Compound; Symmetry; Case; Functional; Remark; γ_surf [J m⁻²]
ZnAu₄ (101̄1) surface; #166; 5.0 Å film; GGA-PBEsol; -; 0.96
MgZn4Se4Te; Imm2; (010) surface, 6.1 Å film; SevenNet-0 (machine-learned potential); -; 0.34
SnTe₃ (101) surface; #129; 8.3 Å film; HSE; doubtful: it includes the strain energy of another functional's geometry; 0.16
Zn₅Se₂Te₃ (100) surface; #44; 6.3 Å film; r2SCAN+D4+SOC; doubtful: it includes the strain energy of another functional's geometry; 0.45
MnCrNb₂ (110) surface; #225; 10.8 Å film; GGA-PBEsol; -; 2.88
Ba₃SiCl₂ (100) surface; #71; 11.7 Å film; mBEEF; doubtful: it includes the strain energy of another functional's geometry; 0.57
AgBaSF (100) surface; #129; 4.2 Å film; r²SCAN; -; 0.65
CaPtAs; P-6m2; (11-20) surface, 6.3 Å film; HSE; doubtful: it includes the strain energy of another functional's geometry; 1.02
AgPdSrBa (110) surface; #216; 13.5 Å film; GGA-PBEsol; -; 0.50
Co3Ag; P-6m2; (11-20) surface, 6.4 Å film; WC; doubtful: it includes the strain energy of another functional's geometry; 2.42
PdLaP (112̄0) surface; #194; 4.2 Å film; r2SCAN+SOC; doubtful: it includes the strain energy of another functional's geometry; 1.26
PtPd2Te3Se3; P3m1; (11-20) surface, 5.9 Å film; GGA-PBEsol; -; 0.77
Cu₃Ag₂Pt (110) surface; #47; 8.8 Å film; r2SCAN+SOC; doubtful: it includes the strain energy of another functional's geometry; 1.19
Rh₃Ru (0001) surface; #194; 4.3 Å film; r²SCAN; -; 2.32
Ni₃Si (100) surface; #139; 8.7 Å film; r2SCAN+rVV10; -; 2.72
Al₃Cu₂Sr₄ (110) surface; #12; 7.8 Å film; HSE; doubtful: it includes the strain energy of another functional's geometry; 0.62
CrNa₂O₄ (100) surface; #121; 8.3 Å film; GGA-PBEsol; -; 0.29
Ge5Si4C; R3m; (11-20) surface, 3.8 Å film; mBEEF; doubtful: it includes the strain energy of another functional's geometry; 0.75
TiZrAs₂Te₂ (100) surface; #44; 5.4 Å film; HSE; doubtful: it includes the strain energy of another functional's geometry; 0.90
Au₂NiMg₄ (101̄0) surface; #166; 6.4 Å film; HSEsol; doubtful: it includes the strain energy of another functional's geometry; 1.19
Ga₄P₃Sb (010) surface; #8; 7.9 Å film; DFT-LDA; doubtful: it includes the strain energy of another functional's geometry; 0.79
Ag₂ClBr (010) surface; #42; 5.9 Å film; PET-MAD-S 1.6 (machine-learned potential); -; 0.13
HfTi4C5; I4/mmm; (110) surface, 4.4 Å film; HSE; doubtful: it includes the strain energy of another functional's geometry; 1.85
Ta₄HfSi₃ (101) surface; #140; 6.8 Å film; PET-OMat-S (machine-learned potential); -; 1.93
RuTa₂N₃ (101̄0) surface; #189; 4.4 Å film; PET-OMAD-S (machine-learned potential); -; 3.34
Cs3CoH6; Fm-3m; (110) surface, 12.4 Å film; r²SCAN; -; 0.33
IrCuS₂ (112̄0) surface; #166; 7.1 Å film; HSE12s; doubtful: it includes the strain energy of another functional's geometry; 1.13
Pt3Ni7; Pmm2; (110) surface, 4.2 Å film; PET-OMat-S (machine-learned potential); -; 1.78
BaMg2PtAu; I4mm; (100) surface, 8.7 Å film; r²SCAN; -; 0.85
Ni₃TlO₆ (010) surface; #12; 8.4 Å film; GGA-PBEsol; -; 1.08
TaTi₂Ge₆ (001) surface; #21; 20.2 Å film; PET-OMAD-S (machine-learned potential); -; 1.54
TmHg; Pm-3m; (110) surface, 5.2 Å film; GGA-PBEsol; -; 0.87